{"formula": "HgGeS", "sg": "P3m1", "xc": "r2SCAN+rVV10 shifted to the HSE06 gap", "long-wavelength refractive index": 3.42, "high-frequency dielectric constant": 11.7, "real part of the complex refractive index at 589 nm": 3.89, "long-wavelength birefringence": 0.272, "birefringence at 589 nm": 0.413, "photon energy at which the direct absorption coefficient reaches 1 μm⁻¹ [eV]": 1.74}